gallium mononitride, iridium dopant on a gallium site, charge 0, spin 1, about Cs symmetry, nucleus: Ga with 4 N at 1.94 to 1.96 Å, 3.22 Å from the atom with the most spin, mean of 2 alike
functional: DD-PBE0 on HSE06 geometries
remark: the isotropic part lacks core polarization
Fermi contact term for ⁶⁹Ga: 30.1 MHz
Ga-69 dipolar hyperfine constant A_dip (A∥ = A_iso + 2A_dip): 1.79 MHz

gallium monoarsenide, boron-gallium pair (B_{Ga}–Ga_{As}), charge +1, spin 1/2, about Cs symmetry, nucleus: Ga with 3 As at 2.44 to 2.47 Å and 1 Ga at 2.57 Å, 2.57 Å from the atom with the most spin, mean of 2 alike
functional: DD-PBE0 on HSE06 geometries
remark: probably depends on the cell's size; the isotropic part lacks core polarization
Fermi contact term for ⁶⁹Ga: 242 MHz
Ga-69 dipolar hyperfine constant A_dip (A∥ = A_iso + 2A_dip): 36.6 MHz